We ran DFT-HSE06 on Ba$_{2}$SrWO$_{6}$ in C2/m ((010) biaxial strain, ε$_{∥}$ = +2.25%, ε$_{⊥}$ = 0) and found that its calculated band gap is 4.25 eV.
We ran PBEsol0 on cesium calcium iodide in Cmcm (keeping the CsPbI$_{3}$ lattice) and found that its calculated band gap is 5.17 eV.
When Sb$_{2}$AlP$_{2}$As in I4/mmm is calculated with optB88-vdW (remark: doubtful: it includes the strain energy of another functional's geometry), the enthalpy of formation is 0.03 eV per atom.
When MgCu$_{2}$SnTe$_{4}$ in I$\bar{4}$2m is calculated with PET-OMat-S+D3(BJ) (machine-learned potential), the Hill-averaged shear modulus G$_{H}$ is 16.36 GPa, the Young's modulus (Voigt–Reuss–Hill average) is 44.20 GPa, the c$_{11}$ is 60.99 GPa, the c$_{12}$ is 43.35 GPa, the c$_{13}$ is 43.10 GPa and the c$_{33}$ is 63.80 GPa.
We ran WC on Y$_{3}$Sc$_{3}$AsS$_{5}$ in Cm and found that its density of states N(E) averaged over approximately E$_{F}$ ± 0.4 eV is 0.471 states/eV per atom.
We ran AM05 on AgLi$_{2}$IrH$_{6}$ in P$\bar{3}$m1 and found that its average volume per atom is 10.5 Å³ per atom.
When PtTe5 in Cmmm is calculated with DFT-r2SCAN, the enthalpy of formation is -0.15 eV per atom.
When Cs2LuScS4 in R-3m is calculated with DFT-HSE06, the calculated band gap is 2.81 eV.
When Mn$_{4}$Co$_{8}$Sn$_{3}$Si in R$\bar{3}$m is calculated with DFT-r2SCAN, the enthalpy of formation is -0.22 eV per atom.
When rubidium tetrachloroaurate(III) in P21/c, no. 14 (at the lattice parameters of KAuCl4) is calculated with DFT-PBEsol, the calculated smallest direct gap is 1.259 eV.
We ran DFT-PBEsol on Sc$_{6}$Ni$_{2}$Ru$_{3}$ in Immm and found that its wavenumber of the lowest-lying optical phonon at the Brillouin zone centre (negative if imaginary) is 96.66 cm^-1.
When Nb$_{4}$W$_{5}$ in I4/mmm (+1.2% [110] uniaxial strain) is calculated with DFT-HSE06, the density of states N(E) averaged over approximately E$_{F}$ ± 0.2 eV is 0.505 states/eV per atom, the energy relative to the unstrained structure is 1.112 meV per atom and the uniaxial stress σ (positive in tension) is 1.905 GPa.
When In$_{2}$Se$_{3}$S$_{2}$ in Cm is calculated with DFT-r2SCAN (remark: doubtful), the m$_{e}$* is 0.26 mₑ.
We ran EAM (force field) on CoAg$_{4}$Cu$_{3}$ in P3m1 and found that its c$_{44}$ is 30.94 GPa, its polycrystalline Poisson's ratio ν (Hill average) is 0.364, its longitudinal sound velocity v$_{l}$ (polycrystalline) is 4.168 km s⁻¹, its transverse elastic wave velocity in the polycrystal is 1.925 km s⁻¹ and its θ$_{D}$ from elastic constants is 263.3 K.
We ran HSE06+D3 on AsOFCl$_{2}$ in P2$_{1}$/c (at a pressure of 2 GPa) and found that its calculated band gap is 4.93 eV.
We ran DFT-r2SCAN on CsEuTe$_{2}$ in P6$_{3}$/mmc (-1.2% [0001] uniaxial strain) and found that its density of states N(E) averaged over approximately E$_{F}$ ± 0.2 eV is 0.774 states/eV per atom, its spin polarization around the Fermi energy is 77.96 %, its largest atomic spin magnetic moment is 6.288 μB, its energy relative to the unstrained structure is 0.594 meV per atom and its uniaxial stress σ (positive in tension) is -0.332 GPa.